First-principles data

HSE06 + SOC predicts that electrons in the conduction band of monoclinic Hf2TeS6 in C2/m, no. 12 has a Seebeck coefficient α for a doping density of 1e+18/cm³ at room temperature of -516 μV K⁻¹, a Seebeck coefficient α for a doping density of 1e+19/cm³ at room temperature of -318 μV K⁻¹, a Seebeck coefficient α for a doping density of 1e+20/cm³ at room temperature of -126 μV K⁻¹ and a Seebeck coefficient α for a doping density of 1e+21/cm³ at room temperature of -43 μV K⁻¹. HSE06 + SOC gives p-type transport in triclinic ordered Ge0.4375Si0.5625 in P1, no. 1 a Seebeck coefficient α for a doping density of 1e+18/cm³ at room temperature of 430 μV K⁻¹, a Seebeck coefficient α for a doping density of 1e+19/cm³ at room temperature of 242 μV K⁻¹, a Seebeck coefficient α for a doping density of 1e+20/cm³ at room temperature of 110 μV K⁻¹ and a Seebeck coefficient α for a doping density of 1e+21/cm³ at room temperature of 31 μV K⁻¹. r2SCAN + SOC predicts that electrons in the conduction band of orthorhombic LaCuMg2S4 in Cmcm, no. 63 has a Seebeck coefficient α for a doping density of 1e+18/cm³ at room temperature of -409 μV K⁻¹, a Seebeck coefficient α for a doping density of 1e+19/cm³ at room temperature of -219 μV K⁻¹, a Seebeck coefficient α for a doping density of 1e+20/cm³ at room temperature of -75 μV K⁻¹ and a Seebeck coefficient α for a doping density of 1e+21/cm³ at room temperature of -19 μV K⁻¹. HSE06 + SOC gives p-type transport in monoclinic ordered AuSe0.5S0.5 in Cm, no. 8 a Seebeck coefficient α for a doping density of 1e+18/cm³ at room temperature of 484 μV K⁻¹, a Seebeck coefficient α for a doping density of 1e+19/cm³ at room temperature of 292 μV K⁻¹, a Seebeck coefficient α for a doping density of 1e+20/cm³ at room temperature of 133 μV K⁻¹ and a Seebeck coefficient α for a doping density of 1e+21/cm³ at room temperature of 39 μV K⁻¹. r2SCAN + SOC predicts that p-type transport in two-layer pseudowollastonite (CaSiO3) has a Seebeck coefficient α for a doping density of 1e+18/cm³ at room temperature of 711 μV K⁻¹, a Seebeck coefficient α for a doping density of 1e+19/cm³ at room temperature of 513 μV K⁻¹, a Seebeck coefficient α for a doping density of 1e+20/cm³ at room temperature of 316 μV K⁻¹ and a Seebeck coefficient α for a doping density of 1e+21/cm³ at room temperature of 133 μV K⁻¹. HSE06 + SOC gives p-type transport in orthorhombic AgGaSeS in I212121, no. 24 a Seebeck coefficient α for a doping density of 1e+18/cm³ at room temperature of 502 μV K⁻¹, a Seebeck coefficient α for a doping density of 1e+19/cm³ at room temperature of 313 μV K⁻¹, a Seebeck coefficient α for a doping density of 1e+20/cm³ at room temperature of 167 μV K⁻¹ and a Seebeck coefficient α for a doping density of 1e+21/cm³ at room temperature of 87 μV K⁻¹. HSE06 + SOC gives p-type transport in cubic Ca2NH in Fd-3m, no. 227 a Seebeck coefficient α for a doping density of 1e+18/cm³ at room temperature of 759 μV K⁻¹, a Seebeck coefficient α for a doping density of 1e+19/cm³ at room temperature of 561 μV K⁻¹, a Seebeck coefficient α for a doping density of 1e+20/cm³ at room temperature of 363 μV K⁻¹ and a Seebeck coefficient α for a doping density of 1e+21/cm³ at room temperature of 168 μV K⁻¹. HSE06 + SOC gives p-type transport in tetragonal ordered AlSb0.5P0.5 in I-42d, no. 122 a Seebeck coefficient α for a doping density of 1e+18/cm³ at room temperature of 457 μV K⁻¹, a Seebeck coefficient α for a doping density of 1e+19/cm³ at room temperature of 274 μV K⁻¹, a Seebeck coefficient α for a doping density of 1e+20/cm³ at room temperature of 142 μV K⁻¹ and a Seebeck coefficient α for a doping density of 1e+21/cm³ at room temperature of 55 μV K⁻¹. HSE06 + SOC gives electrons in K2Sn(OH)6 in R-3 a Seebeck coefficient α for a doping density of 1e+18/cm³ at room temperature of -385 μV K⁻¹, a Seebeck coefficient α for a doping density of 1e+19/cm³ at room temperature of -196 μV K⁻¹ and a Seebeck coefficient α for a doping density of 1e+20/cm³ at room temperature of -60 μV K⁻¹. HSE06 + SOC gives electrons in the conduction band of monoclinic SbAsTe3 in C2/m, no. 12 a Seebeck coefficient α for a doping density of 1e+18/cm³ at room temperature of -452 μV K⁻¹, a Seebeck coefficient α for a doping density of 1e+19/cm³ at room temperature of -258 μV K⁻¹, a Seebeck coefficient α for a doping density of 1e+20/cm³ at room temperature of -101 μV K⁻¹ and a Seebeck coefficient α for a doping density of 1e+21/cm³ at room temperature of -21 μV K⁻¹. HSE06 + SOC predicts that p-type transport in trigonal ScSiTe3 in P-31m, no. 162 has a Seebeck coefficient α for a doping density of 1e+18/cm³ at room temperature of 420 μV K⁻¹, a Seebeck coefficient α for a doping density of 1e+19/cm³ at room temperature of 235 μV K⁻¹, a Seebeck coefficient α for a doping density of 1e+20/cm³ at room temperature of 105 μV K⁻¹ and a Seebeck coefficient α for a doping density of 1e+21/cm³ at room temperature of 26 μV K⁻¹. r2SCAN + SOC predicts that holes in rock-salt PbSe in Fm-3m (remark: The undoped crystal's own electrons and holes change the coefficient by 10 μV/K or more up to 10¹⁸ per cm³ at 300 K, up to 10¹⁹ at 600 K and up to 10²⁰ at 900 K, and the second set's often at heavier doping and lower temperature too. Those values hang on the gap, and on giving electrons and holes the same relaxation time. r2SCAN usually makes a gap too narrow. HSE06 gives these bands a gap of 0.14 eV) has a Seebeck coefficient α for a doping density of 1e+18/cm³ at room temperature of 166 μV K⁻¹, a Seebeck coefficient α for a doping density of 1e+19/cm³ at room temperature of 114 μV K⁻¹, a Seebeck coefficient α for a doping density of 1e+20/cm³ at room temperature of 61 μV K⁻¹ and a Seebeck coefficient α for a doping density of 1e+21/cm³ at room temperature of 59 μV K⁻¹. r2SCAN + SOC predicts that p-type transport in pectolite (NaCa2Si3O8(OH)) (remark: The holes are so heavy that they may hop rather than move in bands, which the calculation assumes) has a Seebeck coefficient α for a doping density of 1e+18/cm³ at room temperature of 785 μV K⁻¹, a Seebeck coefficient α for a doping density of 1e+19/cm³ at room temperature of 586 μV K⁻¹, a Seebeck coefficient α for a doping density of 1e+20/cm³ at room temperature of 388 μV K⁻¹ and a Seebeck coefficient α for a doping density of 1e+21/cm³ at room temperature of 190 μV K⁻¹. r2SCAN + SOC predicts that electrons in the conduction band of montebrasite (LiAl(PO4)(OH)) has a Seebeck coefficient α for a doping density of 1e+18/cm³ at room temperature of -408 μV K⁻¹, a Seebeck coefficient α for a doping density of 1e+19/cm³ at room temperature of -217 μV K⁻¹ and a Seebeck coefficient α for a doping density of 1e+20/cm³ at room temperature of -70 μV K⁻¹. r2SCAN + SOC gives p-type transport in monoclinic Hg(NO3)(OH) in P21/c, no. 14 (remark: The holes are so heavy that they may hop rather than move in bands, which the calculation assumes) a Seebeck coefficient α for a doping density of 1e+18/cm³ at room temperature of 764 μV K⁻¹, a Seebeck coefficient α for a doping density of 1e+19/cm³ at room temperature of 566 μV K⁻¹, a Seebeck coefficient α for a doping density of 1e+20/cm³ at room temperature of 368 μV K⁻¹ and a Seebeck coefficient α for a doping density of 1e+21/cm³ at room temperature of 176 μV K⁻¹. r2SCAN + SOC predicts that electrons in half-Heusler LiZnAs in F-43m has a Seebeck coefficient α for a doping density of 1e+18/cm³ at room temperature of -196 μV K⁻¹, a Seebeck coefficient α for a doping density of 1e+19/cm³ at room temperature of -81 μV K⁻¹ and a Seebeck coefficient α for a doping density of 1e+20/cm³ at room temperature of -75 μV K⁻¹.